Calculated properties

At the r2SCAN level, the (01-11) surface of Sr2SF2 (space group P-3m1) shows an ionization potential of 4.8 eV.

According to r2SCAN, from the optical spectrum, Sc4PSe3 (space group Cmmm, orthorhombic) has a plasma energy of the free electrons of 3.68 eV.

According to r2SCAN, the (210) surface of Nd2TiO5 (space group Pnma) (remark: 4f levels left out) has an ionization potential of 6.3 eV.

At the r2SCAN level, MnCo7 (space group Fm-3m, cubic) shows a shear modulus of 68 GPa and a Young's modulus of 183 GPa.

At the r2SCAN level, Sc2PtGe (space group Amm2, orthorhombic) shows a formation energy of -1.1 eV per atom.

According to HSE06, Ca6RuO8 (space group Fm-3m, cubic) has a computed least direct gap of 2.15 eV.

According to r2SCAN, ErBe13 (space group Fm-3c, cubic) has a volume of 9 Å³ per atom.

At the AMSET (on HSE06's bands) level, Bi4Ge3O12 (space group I-43d, cubic) (wavelength: 248, thickness: 2000, diameter: 80, bias: 5, gap: HSE06, bands: hse06) shows a mobility of electrons in the photodiode of 10.3 cm²/(V s) and a mobility of holes in the photodiode of 3.7 cm²/(V s).

At the r2SCAN level, WAs14O24 (space group P1, triclinic) shows a mean electron effective mass of 6.57 electron masses.

At the r2SCAN level, Ag2ZnIn2S5(010) surface (space group Cm, monoclinic) shows a surface energy of 0.5 J/m².

At the G₀W₀@r2SCAN level, HfTeO5 (space group C2/c, monoclinic) (start: r²SCAN) shows a least direct gap by G0W0 from r2SCAN of 4.79 eV and an excess of the least direct gap over the band gap by G0W0 from r2SCAN of 0.15 eV.

At the strained cells' levels (r2SCAN, without spin-orbit coupling) level, Na5AgI4 (space group I4/mmm, tetragonal) shows a holes' deformation potential of 1.0 eV.

At the r2SCAN+U level, schafarzikite-type NiSb2O4 (remark: without scattering by spins) shows a lattice thermal conductivity along a at 300 K by the Boltzmann equation in r2SCAN+U of 2.95 W/(m K), a lattice thermal conductivity along b at 300 K by the Boltzmann equation in r2SCAN+U of 2.95 W/(m K), a lattice thermal conductivity along c at 300 K by the Boltzmann equation in r2SCAN+U of 4.29 W/(m K), a lattice thermal conductivity in its best direction at 300 K by the Boltzmann equation in r2SCAN+U of 4.29 W/(m K) and a mean lattice thermal conductivity with one isotope of each element at 300 K by the Boltzmann equation in r2SCAN+U of 3.43 W/(m K).

At the a thermal average over PBEsol's bands (fitted to HSE06's, with spin-orbit coupling) level, Ag4HfTe4 (space group I-42m) shows a holes' conductivity mass on HSE06's bands of 0.813 mₑ.

At the r2SCAN level, CsCuHfTe3 (space group Cmcm, orthorhombic) shows a shear modulus of 18 GPa and a Young's modulus of 44 GPa.

At the r2SCAN+rVV10 level, ordered Hg0.2Cd0.8Te (space group I-4, tetragonal) (temperature: 300) shows a lattice thermal conductivity along c at 300 K by the Boltzmann equation in r2SCAN of 1.31 W/(m K).

According to r2SCAN, CuNb2CS2 (space group P3m1, trigonal) has a density of 6.14 g/cm³, an energy above competing phases of 35 meV/atom, a cohesive energy of 5.88 eV/atom and a states at Fermi level of 0.25 per eV per atom.

According to Boltzmann equation in r2SCAN, ordered In0.5Al0.5O (space group R-3m, rhombohedral) (remark: without scattering by electrons; metallic, and in good metals electrons carry most of the heat; the lattice part leaves out scattering by electrons, so may be too high) has a ratio of the best direction's lattice thermal conductivity to the worst's at 300 K by the Boltzmann equation in r2SCAN of 1.74, a lattice thermal conductivity in its worst direction at 300 K by the Boltzmann equation in r2SCAN of 24.46 W/(m K) and a mean lattice thermal conductivity in r2SCAN at 300 K of 36.48 W/(m K).

According to r2SCAN, NdCuSb2 (space group P4/nmm, tetragonal) has a shear modulus of 32 GPa and a Young's modulus of 84 GPa.

At the HSE06 level, In2Ga3P3S3 (space group Pmm2, orthorhombic) shows a volume of 23 Å³ per atom.

According to r2SCAN, BaCaMg (space group I4/mmm, tetragonal) (remark: the magnetic order is undecided) has a net magnetic moment of 0.2 μB per atom.

At the r2SCAN level, Sr3Ir(CN)3 (space group P63/m) shows a volume of 19 Å³ per atom.

According to r2SCAN, Ti2AgC (space group P63/mmc, hexagonal) (remark: the magnetic order is undecided) has a net magnetic moment of 0.1 μB per atom.

According to r2SCAN, Ti3Ge7O20 (space group Cmmm, orthorhombic) has a formation energy of -2.2 eV per atom.